Computed values

When the reaction BH3(g) → BH2* + H* (dissociative adsorption) at the two atoms of one dimer (bare Ge and bare Ge) on clean Si(001)-2×1 with its top two layers of Ge (in-plane supercell area 2.36 nm²) is calculated with transition-state theory on RPBE//r²SCAN+rVV10 (remark: r2SCAN+rVV10 missed its lab check on barriers), the log10 of the rate constant of crossing the barrier in s⁻¹ (from the adsorbed state, 400 °C) is 11.7, the log10 of the rate constant of crossing the barrier in s⁻¹ (from the adsorbed state, 600 °C) is 12.1, the log10 of the rate constant of crossing the barrier in s⁻¹ (from the adsorbed state, 800 °C) is 12.3 and the log10 of the rate constant of crossing the barrier in s⁻¹ (from the adsorbed state, 1000 °C) is 12.4.
When an O atom (neighbours Ga at 1.87 Å (which has 4 O), Zn at 1.88 Å (4 O), Ga at 2.07 Å (5 O), Zn at 2.20 Å (4 O)) in amorphous InGaZnO4 of low density (5.53 g/cm³) (defect-free, quenched sample 2) is calculated with LAK ΔSCF on r²SCAN geometries (remark: not checked against measurements; a learned potential made the glass), the core-level O 1s binding-energy shift (relative to its element's mean in the defect-free film) is 0.49 eV.
We ran rev-vdW-DF2 on an adsorbed tin cluster of 2 atoms on graphene (most stable cluster geometry obtained, surface reaction not included) (remark: the same calculation in r2SCAN+rVV10 missed its lab check; the program warned about an electronic state) and found that its binding energy per atom against free atoms (positive if bound) is 1.51 eV.
We ran DFT-r2SCAN on Ir3Ge7 (Im-3m) (r2SCAN structure) and found that its ballistic conductance per area (across the (001) plane) is 0.0559 ×10¹⁵ S/m², its ballistic conductance per area (across the (110) plane) is 0.0545 ×10¹⁵ S/m² and its ballistic conductance per area (across the (111) plane) is 0.0546 ×10¹⁵ S/m².
When gaseous α-terpinene⁺ (doublet, cation of: 1-isopropyl-4-methyl-1,3-cyclohexadiene) is calculated with ωB97X-D3(BJ), the shortest C-H bond length is 1.094 Å, the longest C-H bond length is 1.109 Å, the shortest C-C bond length is 1.394 Å and the longest C-C bond length is 1.546 Å.
We ran rev-vdW-DF2 on the H-transfer step from adsorbed AlH₂Br to the W(110) surface, AlH₂Br* → AlHBr* + H* (remark: this method missed its lab check) and found that its activation barrier from the adsorbed reactant is 0.02 eV and its energy of the transition state relative to the gas-phase reactant is -3.39 eV.
When Zn and Ti co-doped wurtzite AlN (8.33% and 8.33% of cation sites, respectively) ((0001) film, biaxial strain ε = 0%, one Al₄₀Zn₄Ti₄N₄₈ quasirandom cell, no domain walls) is calculated with DFT (LDA) (remark: the same calculation in r2SCAN+rVV10 missed its lab check), the piezoelectric constant d33,f of a clamped film (along its normal) is 6.04 pm/V.
We ran collision theory for hard spheres 5 Å across on the exchange reaction Nb(CH₃)₃Cl₂(g) + AlCl₃(g) → Nb(CH₃)₂Cl₃(g) + Al(CH₃)Cl₂(g) (remark: not checked against measurements; no saddle was found, and the real rate may be far lower) and found that its log10 of an upper bound on the rate constant in cm³ molecule⁻¹ s⁻¹ (100 °C, high-pressure limit) is -9.6, its log10 of an upper bound on the rate constant in cm³ molecule⁻¹ s⁻¹ (200 °C, high-pressure limit) is -9.6, its log10 of an upper bound on the rate constant in cm³ molecule⁻¹ s⁻¹ (300 °C, high-pressure limit) is -9.5 and its log10 of an upper bound on the rate constant in cm³ molecule⁻¹ s⁻¹ (400 °C, high-pressure limit) is -9.5.
We ran B3LYP-D4/C-PCM on H₃PO₄-promoted Si–N hydrolysis of the silicon nitride model cluster Si(NH₂)₃-NHSi(NH₂)₃ in water (1 M etchant, 3 more waters treated explicitly, associative channel) (remark: this method missed its lab check; probably overstates the barrier, as another protonated group would leave first; ωB97M-V's Si-N barriers are far below those from measured etch rates) and found that its Gibbs energy rise at 25 °C (between the two points that set ωB97M-V's barrier) is 39.1 kJ/mol.
We ran r²SCAN+rVV10 on pseudomorphic Zr/Hf(0001) and found that its biaxial misfit strain (positive if stretched) (against its own hcp (0001)) is -1.5 %.
When bilayer SnS₂ stacked AbC AcB with one layer rotated in plane by 180° (biaxial strain ε = +4%, site order: bottom to top, uppercase = anion) is calculated with optB86b-vdW (remark: not checked against measurements), the valence band maximum relative to the vacuum above is -6.826 eV and the conduction band minimum relative to the vacuum above is -5.639 eV.
We ran PBEsol ΔSCF on r²SCAN+rVV10 geometries on a surface Hf atom (bonded to 4 O and 4 F; 2.7 Å below the adsorbate-free surface's top heavy atom; one of 3 alike) beside intact adsorbed aniline on fluorinated monoclinic HfO2(-111), with 18.3 F per nm² (coverage 0.76 per nm²) (remark: its lab check passed, but had no case like this; the surface is metastable, as it has a lower form; a bond of the surface opens; less sure for a transition metal in a compound) and found that its core-level Hf 4f7/2 binding-energy shift (relative to the substrate's own line) is 0.81 eV.